crystal  case  functional  remark  result
added La atom in a-MgAl₂O₄  mean over cells' lowest sites  r2SCAN meta-GGA  not checked against measurements; a learned potential made the glass; charge or spin leaves the guest in some cells; a charge between them is left out, as it didn't stay on the guest  transition level above valence band (+3/+1) 3.36 eV
Ru(0001) slab with an ordered (2×2) overlayer of O adatoms in threefold hcp positions (¼ monolayer)  surface Ru atom (bonded to O and 9 Ru, and to Ni of the adsorbate; 1.1 Å below the adsorbate-free surface's top heavy atom; one of 3 alike) beside intact adsorbed NiCp2, coverage 0.99 per nm²  r2SCAN ΔSCF on r2SCAN+rVV10 geometries  its lab check passed, but had no case like this; partly dissociated, with a bond stretched by over 18%  core-level Ru 3d5/2 binding energy (from the Fermi level, calibrated to one measured line) 280.09 eV; core-level Ru 3d5/2 binding-energy shift (relative to the substrate's own line) 0.10 eV; initial-state part of the Ru 3d5/2 shift (relative to the substrate's own line) 0.12 eV; final-state (screening) part of the Ru 3d5/2 shift (relative to the substrate's own line) -0.02 eV
(101)-oriented alpha-cristobalite SiO₂ with a silanol number of 4.9 OH/nm2 (all single silanols)  reaction Si-O-H* + SiH3(NiPr2) → Si-O-SiH3* + HNiPr2 (next cycle's ligand exchange; following O-H* + SiCl4 → O-SiCl3* + HCl and then O-SiCl3* + H2O → O-SiCl2(OH)* + HCl and then O-SiCl2(OH)* + H2O → O-SiCl(OH)2* + HCl and then O-SiCl(OH)2* + H2O → O-Si(OH)3* + HCl; the grafted Si is bonded to one O of the surface), 1.63 nm² cell  rev-vdW-DF2//r2SCAN+rVV10  not checked against measurements  adsorption energy before reaction (negative if bound) -0.87 eV; reaction energy (from the separated reactants to the separated products) -0.60 eV; reaction energy (from the separated reactants to the separated products, at the best site found) -0.75 eV
Ir(111), with a quarter layer of O in fcc hollows (2×2)  C atom (bonded to 3 C, and to O of the surface) of intact adsorbed (1,3-cyclohexadiene)(methylcyclopentadienyl)iridium, coverage 0.98 per nm²  RPBE ΔSCF on r2SCAN+rVV10 geometries  its lab check passed, but had no case like this; partly dissociated, with a bond stretched by over 18%; a bond of the surface opens  core-level C 1s binding energy (from the Fermi level, calibrated to one measured line) 285.40 eV